| crystal | case | functional | vacuum work function [eV] |
|---|---|---|---|
| Zr2NbAg intermetallic | film, in (110) orientation,, thickness ≈ 7 Å, Cd substituted for the outermost Ag | HSE12s | 4.29 |